Calculated properties

At the rev-vdW-DF2 level, the reaction Ta(NH3)Cp(CO)2* → Ta(NH2)Cp(CO)2* + H* on N-terminated ε-TaN(10-11) (remark: this method puts whole depositions too far uphill; a bond is so stretched that an adsorbate may be little more than its pieces; a pose with a barely broken bond is lower) shows a reaction energy E_rxn, non-interacting separate adsorbates of -1.41 eV.
At the HSE06-D3(BJ)//r²SCAN+rVV10 level, the etch step (*N)SiF3 + HF(g) + NH3(g) → *NH + NH3(g) + SiF4(g) (HF breaking the last Si-N back bond, with NH3 as the proton's relay; once the site has reacted with 2 HF) on a-Si₃N₄ (NH₂ areal density = 4.3 nm⁻², NH areal density = 4.3 nm⁻²) (at the Si that starts bonded to F at 1.58, F at 1.58, F at 1.58 and N at 1.67 Å, whose 1.67 Å bond breaks, 1.16 nm² cell) (remark: not checked against measurements; its edge-sharing tetrahedra may be unusually reactive; one patch of a glass that a learned potential made; one site of one small amorphous model; the surface is metastable, as it has a lower form) shows a reaction energy from separated reactants to separated products of 0.03 eV, a relative energy of the adsorbed product state (separated reactants = 0) of -0.70 eV and a desorption energy E_des of both gas-phase products of 0.74 eV.
According to r²SCAN+rVV10, the reaction B-N + HBr → B-Br + H-N of one molecule with one B-N bond in amorphous SiBCN with 8% H (modelled as Si28B24N54C8H10) (at one 1.47 Å bond picked for a low product, with the attacked B bonded to 3 N, and the leaving N to 3 B at angles of 96° and 118° to the bond) (remark: this method missed its lab check on reaction energies; the glass is a bond-switching model; this glass's gap and easiest reactions may be those of defects; the attacked bond doesn't fully break) has an energy of the product minus that of the free molecule plus the empty glass of -1.95 eV.
According to r²SCAN on r²SCAN+rVV10 geometries, the reaction Al-N + H2S → Al-SH + H-N of one molecule with one Al-N bond in a-AlN (at one 1.9 Å bond picked as typical, with the attacked Al bonded to 4 N, and the leaving N to 4 Al at angles of 112°, 116° and 121° to the bond) (remark: the same calculation in r2SCAN+rVV10 missed its lab check on reaction energies; a learned potential made the glass; other bonds change too; the search is unsure in glasses with a metal; the molecule falls apart with no barrier; the attacked bond doesn't fully break) has an energy of the product minus that of the free molecule plus the empty glass of 4.02 eV.
According to RPBE//rev-vdW-DF2, the surface reaction Mo(NH₃)P(PF₃)(ads) → MoP(PF₃)(ads) + NH₃(ads) on Mo/N-terminated β-Mo₂N(001) (remark: this method puts whole depositions too far uphill; the program warned about an electronic state) has a reaction energy E_rxn, non-interacting separate adsorbates of 0.16 eV.
At the HSE06-D3(BJ)//r²SCAN+rVV10 level, the reaction SiCl3* + H* → SiCl2* + HCl(g) (elimination from an adsorbed fragment; the group's Cl leaves with the other site's H) at two bonded surface atoms (Ge-SiCl3 and Ge-H) on Ge(110) with H termination away from the reaction site (1.36 nm² cell) (remark: not checked against measurements; a state with two lone dangling bonds may have a lower, spin-polarized form; other bonds change too) shows a reaction energy to the separated products of 2.38 eV, an energy change of reaction up to the adsorbed products of 2.07 eV and a ΔE_des of the gaseous product of 0.30 eV.
According to optB88-vdW//rev-vdW-DF2, dissociation of adsorbed PF into F and P on the mixed Ni/Si-terminated (010) surface of NiSi (cell setting with b < a < c) (remark: not checked against measurements) has a reaction energy E_rxn, non-interacting separate adsorbates of -1.40 eV.
According to rev-vdW-DF2//r²SCAN+rVV10, the reaction Pb (adatom) + Ge (top layer) → Pb (top layer) + Ge (adatom) (an adatom's exchange into the top layer) on clean germanium (001) surface with a 2×1 reconstruction (2.56 nm² cell) (remark: not checked against measurements) has an energy change of the reaction of 0.21 eV.
At the rev-vdW-DF2 level, the fragmentation of surface-bound Ni(CH₃N(CH₂)CH₂CH₂N(CH₃)CH₃) into adsorbed atomic nickel and adsorbed CH₃N(CH₂)CH₂CH₂N(CH₃)CH₃ on the aluminum-terminated Ni₂Al₃(10-11) facet (remark: this method puts whole depositions too far uphill) shows a reaction energy E_rxn, non-interacting separate adsorbates of 0.00 eV.
According to r²SCAN+rVV10//rev-vdW-DF2, the reaction NH3* → NH2* + H* on Ru(0001) precovered with 1.9 Me-amd per nm² (1.59 nm² cell, Me-amd: N,N'-dimethylacetamidinate) (remark: not checked against measurements) has a reaction energy E_rxn, non-interacting separate adsorbates of -0.08 eV.
According to RPBE//rev-vdW-DF2, dissociation of adsorbed cyclo[CCH₂CH₂CHCHCH₂CHCH] into cyclo[CCH₂CH₂CHCCH₂CHCH]* and H* on Rh(100) (remark: not checked against measurements) has a reaction energy E_rxn, non-interacting separate adsorbates of -0.14 eV.
At the RPBE//rev-vdW-DF2 level, CO₂* → CO* + O* on Ir(211) precovered with 9.1 O/nm² (1.09 nm² cell) (remark: not checked against measurements; the layer rearranges into a higher form than its reference, and a lower one may exist; the layer has a lower arrangement that the search missed; the search may have missed a lower arrangement of the layer) shows a reaction energy E_rxn, non-interacting separate adsorbates of 1.01 eV.
According to optB88-vdW//rev-vdW-DF2, the reaction MoOCl4* + SiCl3* → MoOCl3* + SiCl4* on Si-terminated Mo5Si3(110) (remark: this method puts whole depositions too far uphill; a bond is so stretched that an adsorbate may be little more than its pieces) has a reaction energy E_rxn, non-interacting separate adsorbates of 0.33 eV.
At the r²SCAN+rVV10//rev-vdW-DF2 level, the reaction HI* + O* → OH* + I* on Al/Cu-terminated θ-CuAl2(101) (remark: not checked against measurements) shows a reaction energy E_rxn, non-interacting separate adsorbates of -1.28 eV.
According to rev-vdW-DF2 on r²SCAN+rVV10 geometries, the reaction Nb-O + H2S → Nb-SH + H-O of one molecule with one Nb-O bond in a-Nb₂O₅ (lowest found in a search over such bonds) (remark: the same calculation in r2SCAN+rVV10 missed its lab check on reaction energies; a learned potential made the glass; the search is unsure in glasses with a metal; the attacked bond doesn't fully break) has an energy of the product minus that of the free molecule plus the empty glass of -0.54 eV.
According to r²SCAN+rVV10, the reaction Si-H + HCl → Si-Cl + H2 of one molecule with one Si-H bond in a-Si:H supercell of composition H₁₂Si₁₀₈ (hydrogen atomic fraction 10%) (at one 1.49 Å bond picked for a low transition state, with the attacked Si bonded to H at 1.49, Si at 2.40, Si at 2.44 and Si at 2.47 Å, and the leaving H to 1 Si) (remark: this method missed its lab check on reaction energies; a learned potential made the glass; some cells of the glass have a lower form) has a ΔE_r (free gas + empty glass → reacted glass + free gaseous byproduct, < 0 if favorable) of -0.63 eV.
At the RPBE//rev-vdW-DF2 level, the bond scission of adsorbed CH₃N(CH)CH₂CN(CH)CH₃ that gives CH₃N(C)CH₂CN(CH)CH₃* and H* on cobalt (0001) (remark: not checked against measurements) shows a reaction energy E_rxn, non-interacting separate adsorbates of -0.54 eV.
According to optB88-vdW//rev-vdW-DF2, the reaction AlHF* → AlH* + F* on Al/Ru-terminated RuAl(110) (remark: this method puts whole depositions too far uphill) has a reaction energy E_rxn, non-interacting separate adsorbates of 1.34 eV.
According to RPBE//rev-vdW-DF2, CH₃CH(a) → CH₃(a) + CH(a), Ti₅Si₃(0001), Si/Ti termination (remark: not checked against measurements; the program warned about an electronic state) has a reaction energy E_rxn, non-interacting separate adsorbates of -0.72 eV.
According to r²SCAN+rVV10, the reaction O-H* + (O)2TiCl2* → (O)3TiCl* + HCl (later ligand exchange; following O-H* + TiCl4 → O-TiCl3* + HCl and then O-H* + O-TiCl3* → (O)2TiCl2* + HCl; the grafted Ti is bonded to two O and one OH of the surface) on α-Al₂O₃(0001), hydroxylated, 15.3 bridging OH groups/nm² (1.37 nm² cell) (remark: not checked against measurements) has a reaction energy to the separated products of 1.11 eV.
According to RPBE//r²SCAN+rVV10, the etch step (*Ge)2(*SiF)SiF + F(g) → (*Ge)(*SiF)SiF2 + *Ge• (F• breaking the Si-Ge back bond, from the Si side; Ge in place of two of the site's Si neighbours) on silicon (100)-(2×1) with a single fluorine on each dimer atom (1.18 nm² cell) (remark: not checked against measurements; its electronic state is in doubt) has a reaction energy referenced to the separated reactants of -3.55 eV.
According to r²SCAN+rVV10//rev-vdW-DF2, the elementary step Al(hfac)* → Al* + hfac* on the Cu(111) surface (hfac: hexafluoroacetylacetonate) (remark: this method puts whole depositions too far uphill) has a reaction energy E_rxn, non-interacting separate adsorbates of 1.99 eV.
According to RPBE//r²SCAN+rVV10, the ligand transfer F* + TiCl4 → Cl* + TiFCl3, which hands Cl to a top Al atom (originally bonded to 5 F; already with 1 Cl in place of as many F) on α-AlF3(01-12) at its fivefold site (1.92 nm² cell) (remark: not checked against measurements; other bonds change too; the ligand ends on another atom) has a reaction energy from the separated reactants to the separated products of 0.17 eV.
At the HSE06-D3(BJ)//r²SCAN+rVV10 with a CCSD(T) cluster correction level, the etch step (*O)3SiF + CH3F(g) → (*O)2SiF2 + *OCH3 (CH3F breaking the Si-O back bond) on a-SiO₂ with 4.1 F atoms/nm² (at the Si that starts bonded to F at 1.56, O at 1.61, O at 1.62 and O at 1.64 Å, whose 1.61 Å bond breaks, 1.45 nm² cell) (remark: not checked against measurements; one patch of a glass that a learned potential made; one site of one small amorphous model; other bonds change too; the surface is metastable, as it has a lower form) shows a ΔE_rxn from isolated reactants to product of 0.69 eV.
According to RPBE//rev-vdW-DF2, the dissociation of adsorbed H₂ into 2 adsorbed H on Al/Ir-terminated IrAl(110) precovered with Cl at 8.8 atoms/nm² (1.02 nm² cell) (remark: not checked against measurements; the surface itself rearranges) has a reaction energy E_rxn, non-interacting separate adsorbates of -0.11 eV.
At the RPBE//rev-vdW-DF2 level, the reaction Si2H6* → 2 SiH3* on Si-terminated tetragonal WSi2(112) precovered with 14.5 Si per nm² (1.24 nm² cell) (remark: not checked against measurements; the surface itself rearranges; the layer rearranges into a lower form than its reference; an adsorbed state may be short-lived; the search may have missed a lower arrangement of the layer) shows a reaction energy E_rxn, non-interacting separate adsorbates of -1.52 eV.
According to rev-vdW-DF2, the reaction Hf(NH3)Cp2* → HfCp2* + NH3* on Hf/N-terminated HfN(100) (remark: this method puts whole depositions too far uphill) has a reaction energy E_rxn, non-interacting separate adsorbates of -0.33 eV.
At the rev-vdW-DF2 level, the reaction Hf(N(CH3)2)3* → Hf(N(CH3)2)2* + N(CH3)2* on Si-terminated HfSi(210) (axes b < c < a) (remark: this method puts whole depositions too far uphill) shows a reaction energy E_rxn, non-interacting separate adsorbates of 0.84 eV.
At the optB88-vdW//rev-vdW-DF2 level, HCOOH* + I* → HCOO* + HI* on Mo(321) predosed to 5.4 I per nm² (1.11 nm² cell) (remark: not checked against measurements; the layer rearranges into a higher form than its reference, and a lower one may exist) shows a reaction energy E_rxn, non-interacting separate adsorbates of 0.30 eV.
According to PBE0-D3(BJ) on r²SCAN+rVV10 geometries, the reaction Si-CH3 + H2S → Si-SH + CH4 of one molecule with one Si-CH3 bond in OSG (SiCOH) with one methyl group per Si atom (modeled as Si₂₂C₂₂O₃₃H₆₆) (lowest found in a search over such bonds) (remark: the same calculation in r2SCAN+rVV10 missed its lab check on reaction energies; the glass is a bond-switching model) has a ΔE_r (free gas + empty glass → reacted glass + free gaseous byproduct, < 0 if favorable) of -0.80 eV.
At the r²SCAN+rVV10//rev-vdW-DF2 level, the reaction Si2H6* + Cl* → SiH3SiH2* + HCl* on Si-terminated PtSi(011) (axes b < a < c) precovered with 6.3 Cl per nm² (1.58 nm² cell) (remark: not checked against measurements; the layer rearranges into a higher form than its reference, and a lower one may exist) shows a reaction energy E_rxn, non-interacting separate adsorbates of 0.15 eV.
According to r²SCAN+rVV10//rev-vdW-DF2, the reaction Ti(N(CH3)2)2Cl2* + H* → Ti(N(CH3)2)Cl2* + HN(CH3)2* on Si-terminated C49-TiSi2(021) (axes a < c < b) (remark: this method puts whole depositions too far uphill) has a reaction energy E_rxn, non-interacting separate adsorbates of 0.21 eV.